Computed values

According to r²SCAN, amorphous Ta70Te30 oxide (remark: a learned potential made the glass) has a static dielectric constant ε0 of 20.3.

According to r²SCAN, Si0.65Y0.18Ca0.17O0.75N0.66 glass (remark: a learned potential made the glass) has a static dielectric constant ε0 of 11.1.

At the r²SCAN level, Al0.61Mg0.23Sr0.16O0.56N0.5 glass (remark: a learned potential made the glass) shows a static dielectric constant ε0 of 11.1.

According to r2SCAN+rVV10, SiO2–B2O3–Al2O3 glass (68.4 mol% SiO2, 23 mol% B2O3, 8.6 mol% Al2O3) (remark: a learned potential made the glass) has a density ρ of 2.144 g/cm³, an elastic modulus of 53.1 GPa, an average coordination number of the cations of 3.66, a mean bond distance of 1.565 Å and an E_form of -2.83 eV per atom.